Compound, Symmetry, Case, Method, Result
O'3-NaNiO2, C2/m, temperature: 300, Boltzmann equation in the hybrid HSE06, "average fractional linewidth Γ/ω at T = 300 K from the HSE06 phonon BTE 1.74 %; proportion of lattice thermal conductivity due to interband phonon tunnelling at 300 K (Boltzmann transport, HSE06) 1.20 %"
double perovskite La2NiTiO6, -, temperature: 300, Boltzmann equation in the hybrid HSE06, "average fractional linewidth Γ/ω at T = 300 K from the HSE06 phonon BTE 3.14 %; proportion of lattice thermal conductivity due to interband phonon tunnelling at 300 K (Boltzmann transport, HSE06) 11.31 %"
CuGeAsSe, "Pmn21, #31", temperature: 300, Boltzmann equation in the hybrid HSE06, "average fractional linewidth Γ/ω at T = 300 K from the HSE06 phonon BTE 1.98 %; proportion of lattice thermal conductivity due to interband phonon tunnelling at 300 K (Boltzmann transport, HSE06) 1.00 %"
BaRuO4, "I41/a, #88", temperature: 300, Boltzmann equation in the hybrid HSE06, "average fractional linewidth Γ/ω at T = 300 K from the HSE06 phonon BTE 4.17 %; proportion of lattice thermal conductivity due to interband phonon tunnelling at 300 K (Boltzmann transport, HSE06) 17.71 %"
CdZnSn2As4, "I-4, #82", temperature: 300, Boltzmann equation in the hybrid HSE06, average fractional linewidth Γ/ω at T = 300 K from the HSE06 phonon BTE 1.36 %
CaVO2, "C2/m, #12", temperature: 300, Boltzmann equation in the hybrid HSE06, "average fractional linewidth Γ/ω at T = 300 K from the HSE06 phonon BTE 1.04 %; proportion of lattice thermal conductivity due to interband phonon tunnelling at 300 K (Boltzmann transport, HSE06) 2.34 %"
RbAgPS3, "P-1, #2", temperature: 300, Boltzmann equation in the hybrid HSE06, average fractional linewidth Γ/ω at T = 300 K from the HSE06 phonon BTE 10.73 %
VB2O4, "C2/c, #15", temperature: 300, Boltzmann equation in the hybrid HSE06, "average fractional linewidth Γ/ω at T = 300 K from the HSE06 phonon BTE 0.46 %; proportion of lattice thermal conductivity due to interband phonon tunnelling at 300 K (Boltzmann transport, HSE06) 0.80 %"
Gd3CuO6, "P-1, #2", temperature: 300, Boltzmann equation in the hybrid HSE06, "average fractional linewidth Γ/ω at T = 300 K from the HSE06 phonon BTE 2.67 %; proportion of lattice thermal conductivity due to interband phonon tunnelling at 300 K (Boltzmann transport, HSE06) 13.56 %"
calcite-type manganese carbonate, -, temperature: 300, Boltzmann equation in the hybrid HSE06, "average fractional linewidth Γ/ω at T = 300 K from the HSE06 phonon BTE 1.95 %; proportion of lattice thermal conductivity due to interband phonon tunnelling at 300 K (Boltzmann transport, HSE06) 6.11 %"
Na3Cu2FeO6, "C2/m, #12", "temperature: 300, grain: 50", Boltzmann equation in the hybrid HSE06, "average fractional linewidth Γ/ω at T = 300 K from the HSE06 phonon BTE 3.84 %; proportion of lattice thermal conductivity due to interband phonon tunnelling at 300 K (Boltzmann transport, HSE06) 11.24 %"
InSbTe3, "R3m, #160", temperature: 300, Boltzmann equation in the hybrid HSE06+D3, "average fractional linewidth Γ/ω at T = 300 K from the HSE06 phonon BTE 4.09 %; proportion of lattice thermal conductivity due to interband phonon tunnelling at 300 K (Boltzmann transport, HSE06) 13.40 %"
Bi6MoO12, "R-3, #148", temperature: 300, Boltzmann equation in the hybrid HSE06, average fractional linewidth Γ/ω at T = 300 K from the HSE06 phonon BTE 12.10 %
AlVO3, "R-3, #148", temperature: 300, Boltzmann equation in the hybrid HSE06, "average fractional linewidth Γ/ω at T = 300 K from the HSE06 phonon BTE 0.97 %; proportion of lattice thermal conductivity due to interband phonon tunnelling at 300 K (Boltzmann transport, HSE06) 2.20 %"
B-site ordered inverse spinel nickel ferrite, "P4122, #91", temperature: 300, Boltzmann equation in the hybrid HSE06, "average fractional linewidth Γ/ω at T = 300 K from the HSE06 phonon BTE 1.42 %; proportion of lattice thermal conductivity due to interband phonon tunnelling at 300 K (Boltzmann transport, HSE06) 2.82 %"
V2Si2O7, "P-1, #2", temperature: 300, Boltzmann equation in the hybrid HSE06, "average fractional linewidth Γ/ω at T = 300 K from the HSE06 phonon BTE 2.53 %; proportion of lattice thermal conductivity due to interband phonon tunnelling at 300 K (Boltzmann transport, HSE06) 7.07 %"